HSE06 on r2SCAN+rVV10 geometries predicts that N-doped 180° (010) domain wall (N on the O site) in the polar orthorhombic Pca2_1 phase of Hf0.5Zr0.5O2 (with the tetragonal pattern kept and the polar layers in register, cations ordered in planes that alternate along c, at -1% biaxial strain across the polar axis, charge -1, defect at (0.25, 0.75, 0.25) of the non-polar parent's cell, 3-fold O site, one defect per 53 Å² of wall, wall moving with oxygen staying in its cation tetrahedron) (remark: not checked against measurements; the wall slides freely from some places; uncorrected for its images' field, which can attract the wall) has a highest overall climb for the wall to pass the defect (easier direction) of 0.464 eV and a highest overall climb for the wall to pass the defect (harder direction) of 0.494 eV. r2SCAN+rVV10 gives Fe in place of Ti paired with a vacancy of O at the 180° domain wall on (110) in tetragonal PbTiO3 (with a and b clamped to SrTiO3, charge +1, defect at (0.5, 0.5, 0.5) and (0.5, 0.5, 0) of the non-polar parent's cell, one defect per 91 Å² of wall) (remark: not checked against measurements; the wall slides freely from some places; uncorrected for its images' field, which can attract the wall) a highest overall climb for the wall to pass the defect (easier direction) of 0.522 eV and a highest overall climb for the wall to pass the defect (harder direction) of 0.839 eV. r2SCAN+rVV10 predicts that a vacancy of O at the head-to-tail 90° domain wall on (011) in polar orthorhombic (Pca21) HfO2 (a twin that exchanges b and c, by the operation (a,c,b), charge 0, defect at (0.25, 0.75, 0.25) of the non-polar parent's cell, O site 3-fold in one domain and 4-fold in the other, one defect per 74 Å² of wall, wall moving with oxygen staying in its cation tetrahedron) (remark: not checked against measurements; the wall slides freely from some places) has a highest overall climb for the wall to pass the defect (easier direction) of 0.319 eV and a highest overall climb for the wall to pass the defect (harder direction) of 0.594 eV.